Computed values

amorphous In-Ga-Zn-O (In:Ga:Zn = 1:3:6), Ga atom (bonded to 4 O at 1.81 to 1.92 Å), sample 5, generated by quenching, no defect introduced by HSE06 on r2SCAN geometries (remark: such values missed their lab check; a learned potential made the glass) → quadrupole coupling C_Q of ⁷¹Ga -20.4 MHz
alpha-aluminum oxide, pair made of Ca replacing Al and Y replacing Al, charge 0, spin 1/2, about C1 symmetry, nucleus: Al with 6 O at 1.81 to 1.98 Å, 1.96 Å from the atom with the most spin by HSE06 (remark: the sign means little, as η is near 1) → quadrupole coupling eQVzz/h of ²⁷Al 3.61 MHz, field-gradient asymmetry η 0.98
SiH3(NMe2) adsorbed on fluorinated anatase TiO2(001), with 4.7 terminal F per nm², 0.78 intact molecules per nm² by r2SCAN+rVV10 (remark: the real surface's reconstruction is left out) → deformation energy of the surface 1.18 eV, deformation energy of the adsorbate 2.37 eV, interaction energy of the deformed adsorbate and surface -4.98 eV, nonlocal dispersion term of the adsorption energy -0.50 eV
amorphous InGaZnO4, reaction Zn-O + NH3 → Zn-NH2 + H-O of one molecule with one Zn-O bond, at one 1.97 Å bond picked as typical, with the attacked Zn bonded to 5 O, and the leaving O to 1 Ga, 1 Zn and 1 In at angles of 99° and 126° to the bond by transition-state theory on r2SCAN+rVV10 (remark: not checked against measurements; a learned potential made the glass; other bonds change too; may be several orders of magnitude too high; the search is unsure in glasses with a metal; the attacked bond doesn't fully break; no tunnelling or back reaction) → log10 of the rate per bond in s⁻¹ (in equilibrium with the gas at 1 bar, 25 °C) -30.1
Ca-Ti co-doped h-BN-like GaN (16.7% Ca, 16.7% Ti of cation sites), constrained to be planar, Ga32Ca8Ti8N48 SQS supercell, one configuration, coherent with wurtzite (0001) at 0% biaxial strain by PBEsol (remark: the same calculation in HSE06 missed its lab check) → theoretical band gap (counting any defect levels) 1.18 eV
bare Rh(111), ordered monolayer of the amine C8H19N (R-NH2 → RNH2*, R = octyl), 4.6 molecules per nm², 2 per cell by optB88-vdW on rev-vdW-DF2 geometries (remark: not checked against measurements; noisy by about 0.05 eV) → work function of the uncoated surface 5.46 eV
aluminum nitride, pair made of Li replacing Al and Sc replacing Al, charge 0, spin 1, about Cs symmetry, nucleus: N with 4 Al at 1.88 to 1.90 Å, 2.92 Å from the atom with the most spin, mean of 2 alike by HSE06 → isotropic ¹⁴N hyperfine coupling a 1.34 MHz, axial ¹⁴N hyperfine coupling b (A∥ = a + 2b) 1.14 MHz, quadrupole coupling eQVzz/h of ¹⁴N 0.10 MHz, net spin on the atom (in its Voronoi cell) 0.038 electrons, net s spin on the atom (in its PAW sphere) 0.002 electrons, net p spin on the atom (in its PAW sphere) 0.029 electrons
GaAs(110) passivated with one OH group on every outermost Ga and one H atom on every outermost As, loss peak (mostly the O-H stretch of OH bonded to Ga) in the infrared difference spectrum (after less before, reacting groups only, field normal to the surface, 20 cm-1 line width) of the step O-H* + SiMe3(NMe2) → O-SiMe3* + HNMe2, cell area 1.4 nm² by r2SCAN+rVV10 (remark: the product may have lower forms) → harmonic wavenumber 3785 cm-1